Calculated properties

With HSE06+BSE, we obtain for ordered Mg<sub>0.75</sub>Zn<sub>0.25</sub>O [#12] an index of refraction at 589 nm (excitons included) of 1.927.
In experiments on MgGeO3 (phase not stated), the refractive index is 1.759 (at 589 nm, greatest principal value). With HSE06+BSE, we obtain for post-perovskite MgGeO3 [Cmcm] an index of refraction at 589 nm (excitons included) of 1.979.
As measured, GaPO4 (cristobalite type) has a refractive index of 1.56 (at 589 nm). Calculations on CrVO4-type gallium orthophosphate [#63] with HSE06+BSE yield an index of refraction at 589 nm (excitons included) of 1.764.
Calculations on ZrGeO<sub>4</sub> (zirconium orthogermanate) [#141] with HSE06+BSE yield an index of refraction at 589 nm (excitons included) of 2.103.